First-principles data

compound	system	theory	remark	result
interstitial O2 molecule in a-InZnO with In:Zn = 5:1	next to a void, where at charge 0 it settles as molecular O2 in the triplet state, both O atoms lacking bonds to metal cations	HSE06 (relaxed in HSE06)	a learned potential made the glass; not checked against measurements, and a related check on crystals missed; one site in one model; includes a lasting rearrangement of the glass	U_eff 0.02 eV
the gas-phase reaction TiCl3(NHMe) → TiCl3 + NHMe	-	r2SCAN-D4//PBE0-D3(BJ)	not checked against measurements	BDE at 298 K 323.9 kJ/mol